Q: What does WC give for monoclinic Sn₂Ge₂SeS₂Te in Pm (Pm chemical order, 22% hetero-pairs) (remark: doubtful: it includes the strain energy of another functional's geometry)?
A: The relative energy taking the Pm atomic ordering with 67% unlike-species pairs as zero is -4.608 meV per atom.